First-principles data

| Compound | Symmetry | Theory | Absorption of a small sphere in water (400 to 700 nm) [μm²/μm³] | Absorption of a small sphere in water (700 to 1350 nm) [μm²/μm³] |
|---|---|---|---|---|
| Ga1 Zn1 Zr1 | No. 62 | DFT-r2SCAN | 12 | 5.4 |
| B4 Ni1 Y1 | No. 55 | DFT-r2SCAN | 15 | 8.5 |
| Ca1 Cu1 Zn6 | No. 123 | DFT-r2SCAN | 19 | 1.8 |
| La3 Si3 Zn2 | No. 63 | DFT-r2SCAN | 16 | 6.2 |
| Ge2 La3 Rh7 | No. 166 | DFT-r2SCAN | 14 | 3.3 |
| In1 Pd9 Sc2 | No. 123 | DFT-r2SCAN | 11 | 5.7 |
| C1 Co1 Sc1 | No. 12 | DFT-r2SCAN | 16 | 4.6 |
| Bi1 O6 Re2 | No. 15 | DFT-r2SCAN | 14 | 12 |